Calculated properties

Calculations on [Pb(C$_6$H$_4$O$_2$)(H$_2$O)$_2$] in water (seesaw, singlet, ligand bound by 2 phenolic O; ligand, in any protonation state: catecholate) with B3LYP-D4/C-PCM with 12 explicit outer waters yield a mean bond length from Pb to the ligand's phenolic O of 2.301 Å, a Pb–water bond distance (avg.) of 2.655 Å, a hydrogen-bond number N$_{HB}$ (donor: solute, acceptor: outer waters) of 4 and a H-bond count with outer waters (solute as acceptor) of 5.